- Zr-substituted Pca2₁ HfO2, 50% of cation sites, fully relaxed, one Hf16Zr16O64 SQS, uniform switching through the tetragonal P4_2/nmc structure: r2SCAN (remark: the same calculation in r2SCAN+rVV10 missed its lab check; real films switch at far lower fields) ideal coercive field from the steepest point of the switching energy profile, forward 14.3 MV/cm, backward-switching intrinsic Ec, from the steepest gradient of the energy–polarization path 14.5 MV/cm
- polar Pca2₁ phase of ZrO2 with 6.25 cat.% Y and compensating vacancies on 1.56% of O sites, (001) layer under equibiaxial strain of 0%, one Zr30Y2O63 special quasi-random cell, domain-wall-free polarization reversal through the tetragonal phase: LDA (remark: the same calculation in r2SCAN+rVV10 missed its lab check; real films switch at far lower fields) ideal coercive field from the steepest point of the switching energy profile, forward 7.4 MV/cm, backward-switching intrinsic Ec, from the steepest gradient of the energy–polarization path 5.4 MV/cm
- polar orthorhombic (Pca21) HfO2 with Ce on 12.5% of the cation sites, with the dopants filling adjacent cation planes in turn, normal to the polar phase's c axis, stress-free, Hf28Ce4O64 cell, uniform polarization reversal with the polar and spacer layers swapping roles: r2SCAN (remark: the same calculation in r2SCAN+rVV10 missed its lab check; another path to the same state is lower; real films switch at far lower fields) ideal coercive field from the steepest point of the switching energy profile, forward 11.0 MV/cm, backward-switching intrinsic Ec, from the steepest gradient of the energy–polarization path 11.0 MV/cm
- cation-codoped polar orthorhombic HfO2 containing Lu (3.12% of cation sites) and Ta (3.12% of cation sites), zero stress, single Hf30LuTaO64 SQS cell, homogeneous polarization switching with polar and spacer layers interchanged: LDA (remark: the same calculation in r2SCAN+rVV10 missed its lab check; another path to the same state is lower; real films switch at far lower fields) ideal coercive field from the steepest point of the switching energy profile, forward 20.7 MV/cm, backward-switching intrinsic Ec, from the steepest gradient of the energy–polarization path 20.9 MV/cm
- Pca2_1 ZrO2:Ce (6.25% of cation sites) with the dopants placed in successive adjacent cation planes perpendicular to the polar phase's c axis, unstressed, Zr30Ce2O64 simulation cell, uniform polarization switching through a tetragonal intermediate structure: r²SCAN+rVV10 (remark: this method missed its lab check; real films switch at far lower fields) ideal coercive field from the steepest point of the switching energy profile, forward 8.2 MV/cm, backward-switching intrinsic Ec, from the steepest gradient of the energy–polarization path 8.3 MV/cm
- wurtzite AlN with Be on 4.17% of the cation sites and O on 4.17% of the anion sites, stress-free, one quasi-random Al46Be2N46O2 cell, uniform polarization reversal through the layered hexagonal structure: LDA (remark: the same calculation in r2SCAN+rVV10 missed its lab check; real films switch at far lower fields) ideal coercive field from the steepest point of the switching energy profile, forward 27.6 MV/cm, backward-switching intrinsic Ec, from the steepest gradient of the energy–polarization path 28.0 MV/cm
- Pca2₁ Hf0.5Zr0.5O2, (001) layer under equibiaxial strain of +2%, one Hf16Zr16O64 special quasi-random cell, domain-wall-free polarization reversal through the tetragonal phase: r²SCAN+rVV10 (remark: this method missed its lab check; the tetragonal structure is no minimum here, so the path may pass by others; real films switch at far lower fields) ideal coercive field from the steepest point of the switching energy profile, forward 12.1 MV/cm, backward-switching intrinsic Ec, from the steepest gradient of the energy–polarization path 12.1 MV/cm
- Mg-doped wurtzite ZnO with Mg on 66.7% of cation sites, (0001) film, +1% biaxial strain, Mg32Zn16O48 SQS cell, homogeneous polarization switching via the h-BN-like structure: r²SCAN+rVV10 (remark: this method missed its lab check; real films switch at far lower fields) ideal coercive field from the steepest point of the switching energy profile, forward 12.7 MV/cm, backward-switching intrinsic Ec, from the steepest gradient of the energy–polarization path 12.7 MV/cm
- wurtzite AlN with Er on 16.7% of the cation sites, stress-free, one quasi-random Al40Er8N48 cell, uniform polarization reversal through the layered hexagonal structure: r²SCAN+rVV10 (remark: this method missed its lab check; real films switch at far lower fields) ideal coercive field from the steepest point of the switching energy profile, forward 27.0 MV/cm, backward-switching intrinsic Ec, from the steepest gradient of the energy–polarization path 26.7 MV/cm
- Mg-doped wurtzite ZnO with Mg on 41.7% of cation sites, unstressed, one Zn28Mg20O48 SQS, uniform polarity inversion across the flat-layer hexagonal state: r2SCAN (remark: the same calculation in r2SCAN+rVV10 missed its lab check; real films switch at far lower fields) ideal coercive field from the steepest point of the switching energy profile, forward 11.8 MV/cm, backward-switching intrinsic Ec, from the steepest gradient of the energy–polarization path 11.8 MV/cm
- polar orthorhombic (Pca21) Hf0.5Zr0.5O2 with Sb on 12.5% of the cation sites and compensating vacancies on 3.12% of the O sites, stress-free, one quasi-random Hf14Zr14Sb4O62 cell, uniform polarization reversal with the polar and spacer layers swapping roles: PBEsol (remark: the same calculation in r2SCAN+rVV10 missed its lab check; real films switch at far lower fields) ideal coercive field from the steepest point of the switching energy profile, forward 10.1 MV/cm, backward-switching intrinsic Ec, from the steepest gradient of the energy–polarization path 3.5 MV/cm
- cation-codoped polar orthorhombic HfO2 containing In (3.12% of cation sites) and Nb (3.12% of cation sites), fully relaxed, one Hf30InNbO64 SQS, uniform switching through the tetragonal P4_2/nmc structure: LDA (remark: the same calculation in r2SCAN+rVV10 missed its lab check; real films switch at far lower fields) ideal coercive field from the steepest point of the switching energy profile, forward 18.1 MV/cm, backward-switching intrinsic Ec, from the steepest gradient of the energy–polarization path 18.2 MV/cm
- polar Pca2₁ phase of HfO2 with 3.12 cat.% Ca and compensating vacancies on 1.56% of O sites, (001) thin film, in-plane biaxial strain -1%, one Hf31CaO63 quasirandom supercell, homogeneous ferroelectric switching along the polar/spacer layer-exchange path: r2SCAN (remark: the same calculation in r2SCAN+rVV10 missed its lab check; real films switch at far lower fields) ideal coercive field from the steepest point of the switching energy profile, forward 15.3 MV/cm, backward-switching intrinsic Ec, from the steepest gradient of the energy–polarization path 14.6 MV/cm
- wurtzite AlN, (0001) film at 0% biaxial strain, uniform polarization reversal through the layered hexagonal structure: r2SCAN (remark: the same calculation in r2SCAN+rVV10 missed its lab check; real films switch at far lower fields) ideal coercive field from the steepest point of the switching energy profile, forward 40.5 MV/cm, backward-switching intrinsic Ec, from the steepest gradient of the energy–polarization path 40.2 MV/cm
- wz-AlN:Ca,Ta with 16.7% Ca and 8.33% Ta as percentages of all cation sites, unstressed, one Al36Ca8Ta4N48 SQS, uniform polarity inversion across the flat-layer hexagonal state: LDA (remark: the same calculation in r2SCAN+rVV10 missed its lab check; real films switch at far lower fields) ideal coercive field from the steepest point of the switching energy profile, forward 20.5 MV/cm, backward-switching intrinsic Ec, from the steepest gradient of the energy–polarization path 18.0 MV/cm
- polar Pca2₁ phase of HfO2 with 6.25 cat.% Nd and compensating vacancies on 1.56% of O sites, fully relaxed, one Hf30Nd2O63 SQS, uniform switching through the tetragonal P4_2/nmc structure: PBEsol (remark: the same calculation in r2SCAN+rVV10 missed its lab check; the tetragonal structure is distorted; real films switch at far lower fields) ideal coercive field from the steepest point of the switching energy profile, forward 17.9 MV/cm, backward-switching intrinsic Ec, from the steepest gradient of the energy–polarization path 14.7 MV/cm
- polar orthorhombic (Pca21) Hf0.5Zr0.5O2 with Sc on 6.25% of the cation sites and compensating vacancies on 1.56% of the O sites, (111) film at -2% biaxial strain, one quasi-random Hf15Zr15Sc2O63 cell, uniform polarization reversal with oxygen crossing the cation planes, through Pbcm: r2SCAN (remark: the same calculation in r2SCAN+rVV10 missed its lab check; real films switch at far lower fields) ideal coercive field from the steepest point of the switching energy profile, forward 16.8 MV/cm, backward-switching intrinsic Ec, from the steepest gradient of the energy–polarization path 16.5 MV/cm
- Y,Ti-codoped polar orthorhombic (Pca2_1) HfO2 with Y on 6.25% and Ti on 3.12% of the cation sites and compensating vacancies on 1.56% of the O sites, fully relaxed, one Hf29Y2TiO63 SQS, uniform shift-across (SA) switching path through Pbcm, O passing through the cation planes: r2SCAN (remark: the same calculation in r2SCAN+rVV10 missed its lab check; real films switch at far lower fields) ideal coercive field from the steepest point of the switching energy profile, forward 17.6 MV/cm, backward-switching intrinsic Ec, from the steepest gradient of the energy–polarization path 19.1 MV/cm
- cation-codoped polar orthorhombic HfO2 containing Al (3.12% of cation sites) and Ta (3.12% of cation sites), fully relaxed, one Hf30AlTaO64 SQS, uniform switching through the tetragonal P4_2/nmc structure: PBEsol (remark: the same calculation in r2SCAN+rVV10 missed its lab check; the tetragonal structure is distorted; real films switch at far lower fields) ideal coercive field from the steepest point of the switching energy profile, forward 16.5 MV/cm, backward-switching intrinsic Ec, from the steepest gradient of the energy–polarization path 16.6 MV/cm
- wurtzite AlN with Dy on 8.33% of the cation sites, stress-free, one quasi-random Al44Dy4N48 cell, uniform polarization reversal through the layered hexagonal structure: PBEsol (remark: the same calculation in r2SCAN+rVV10 missed its lab check; real films switch at far lower fields) ideal coercive field from the steepest point of the switching energy profile, forward 24.5 MV/cm, backward-switching intrinsic Ec, from the steepest gradient of the energy–polarization path 24.8 MV/cm
- O-deficient orthorhombic Pca2_1 HfO2 with uncompensated vacancies on 6.25% of the O sites, mechanically free Hf32O60 cell, single-domain switching, spacer layers turning polar and polar layers nonpolar: LDA (remark: the same calculation in r2SCAN+rVV10 missed its lab check; real films switch at far lower fields) ideal coercive field from the steepest point of the switching energy profile, forward 18.0 MV/cm, backward-switching intrinsic Ec, from the steepest gradient of the energy–polarization path 12.0 MV/cm
- Si-substituted Pca2₁ HfO2, 6.25% of cation sites, (001) thin film, in-plane biaxial strain 0%, one Hf30Si2O64 quasirandom supercell, homogeneous ferroelectric switching along the Pbcm path in which O²⁻ penetrates the cation planes: PBEsol (remark: the same calculation in r2SCAN+rVV10 missed its lab check; real films switch at far lower fields) ideal coercive field from the steepest point of the switching energy profile, forward 20.8 MV/cm, backward-switching intrinsic Ec, from the steepest gradient of the energy–polarization path 20.8 MV/cm
- scandium-doped wurtzite GaN (25% of cation sites) with dopants filling consecutive basal planes in turn, mechanically free, Ga36Sc12N48 cell, homogeneous polarity inversion along the layered hexagonal pathway: LDA (remark: the same calculation in r2SCAN+rVV10 missed its lab check; real films switch at far lower fields) ideal coercive field from the steepest point of the switching energy profile, forward 35.6 MV/cm, backward-switching intrinsic Ec, from the steepest gradient of the energy–polarization path 35.6 MV/cm
- Ce-substituted Pca2₁ HfO2, 12.5% of cation sites, fully relaxed, one Hf28Ce4O64 SQS, uniform shift-across (SA) switching path through Pbcm, O passing through the cation planes: LDA (remark: the same calculation in r2SCAN+rVV10 missed its lab check; real films switch at far lower fields) ideal coercive field from the steepest point of the switching energy profile, forward 17.4 MV/cm, backward-switching intrinsic Ec, from the steepest gradient of the energy–polarization path 17.0 MV/cm